DFT results

Within r2SCAN+D3(BJ)+SOC, MgHfZrIn (space group P2/m) is found to have a density of states within about 0.4 eV of the Fermi level of 0.764 states/eV per atom.

Within DFT-PBEsol, TaVPd10 (space group C2/m, No. 12) (constrained to the HfTaPd10 lattice) is found to have a density of states within about 0.4 eV of the Fermi level of 0.806 states/eV per atom, a spin polarisation near the Fermi level of 20.25 % and a largest spin moment on one atom of 1.063 μB.

Cu10InSn (space group C2/m, No. 12) (biaxial ε_∥ = -1.6%, (010) plane) was studied in DFT (LDA), where its density of states within about 0.4 eV of the Fermi level equals 0.274 states/eV per atom.

TaRu3Si2 (space group P4/mmm, No. 123) was studied in DFT-HSE06, where its density of states within about 0.4 eV of the Fermi level equals 0.386 states/eV per atom.